Computed values

According to GFN1-xTB (tight binding), monoclinic Al3BGaP5 (Cm, monoclinic) (+2% [001] uniaxial strain, lateral dimensions fixed) has an energy relative to the unstrained structure of 2.957 meV per atom and a uniaxial stress (tension positive) of 2.403 GPa. According to GGA-PBEsol, orthorhombic Al4CuPt3 (Pmmm, orthorhombic) has a volume per atom of 14 Å³ per atom. At the HSE level, monoclinic LaLu5N6 (C2/m, monoclinic) (remark: doubtful) shows a calculated lowest direct bandgap of 1.378 eV. At the r²SCAN+rVV10 level, rhombohedral Cu2In2Mg3 (R-3m, rhombohedral) shows a calculated energy band gap of 0.0 eV. At the GGA-PBEsol level, tetragonal Ge2Hf2Ta (P4/mbm, tetragonal) shows a volume per atom of 18 Å³ per atom. According to PET-OMat-S (machine-learned potential), orthorhombic Nb2Ni5Pd5 (Pmmm, orthorhombic) has a volume per atom of 14 Å³ per atom. At the PBEsol+D3(BJ) level, GaAlSe2 (P-6m2) (-2% biaxial strain in the (0001) plane) shows a direction-averaged hole mass m_h (harmonic mean) of 0.311 m₀, an energy relative to the unstrained structure of 7.611 meV per atom and an average of the two in-plane principal stresses (tension taken as positive) of -2.590 GPa. At the TPSS level, trigonal Ge2NbO6 (P-31m, trigonal) shows an electronic density of states near the Fermi level (within about 0.2 eV) of 0.370 states/eV per atom. According to r²SCAN, tetragonal Mo8Pd (I4/mmm, tetragonal) has an electronic density of states near the Fermi level (within about 0.2 eV) of 0.897 states/eV per atom, a Hill shear modulus of 81.39 GPa, a Young's modulus (Voigt–Reuss–Hill average) of 220.5 GPa, a c11 of 357.1 GPa, a c12 of 213.1 GPa and a c13 of 178.3 GPa. At the BKS (force field) level, coesite (silica) (uniaxial strain ε = -0.8% along [001]) shows an energy relative to the unstrained structure of 0.264 meV per atom and a uniaxial stress (tension positive) of -0.897 GPa. According to PET-OMAD-S (machine-learned potential), monoclinic ordered Mg0.25Hg0.75S (C2/m, monoclinic) (remark: without LO-TO splitting) has a maximum zone-center phonon frequency (no LO-TO splitting) of 324 cm⁻¹. At the r²SCAN level, orthorhombic CoMo5Ti2 (Pmmm, orthorhombic) shows a volume per atom of 15 Å³ per atom.